Calculated properties

compound, space group, theory, remark, result
InScAg2S4, #82, PET-MAD-S 1.6 (machine-learned potential), -, bulk modulus 54 GPa
InGaS3, P21/m, optB88-vdW, doubtful: it includes the strain energy of another functional's geometry, formation energy -0.72 eV per atom